Within r2SCAN meta-GGA, an O atom (bonded to 3 Zn; 3.14 Å from the defect) at an O vacancy (charge +2; the missing O was bonded to 1 Ga and 3 Zn; nearest metals Zn at 2.0 Å, Zn at 2.5 Å, Zn at 2.8 Å, Zn at 2.8 Å and Ga at 3.0 Å) in a-In–Ga–Zn–O with cation ratio In:Ga:Zn = 1:3:6 (remark: not checked against measurements; a learned potential made the glass; includes a lasting rearrangement of the glass; without the cell's charged background, about 0.2 eV higher per unit of positive charge; with the core hole its sign may differ) is found to have an initial-state O 1s binding-energy shift (relative to its element's mean in the defect-free film) of 0.10 eV and an initial-state O 1s binding-energy shift (relative to the same atom without the defect) of 0.27 eV.
Within r2SCAN meta-GGA, an O atom (bonded to 2 In and 2 Zn; 2.84 Å from the defect) at an O vacancy holding two H (charge +2; as one H on metal and a hydroxyl; the missing O was bonded to 4 In; nearest metals In at 2.2 Å, In at 2.2 Å, In at 2.5 Å, Zn at 3.0 Å and In at 3.1 Å) in a-In–Ga–Zn–O with cation ratio In:Ga:Zn = 2:1:3 (remark: not checked against measurements; a learned potential made the glass; includes a lasting rearrangement of the glass; without the cell's charged background, about 0.2 eV higher per unit of positive charge; with the core hole its sign may differ) is found to have an initial-state O 1s binding-energy shift (relative to its element's mean in the defect-free film) of -0.04 eV and an initial-state O 1s binding-energy shift (relative to the same atom without the defect) of 0.24 eV.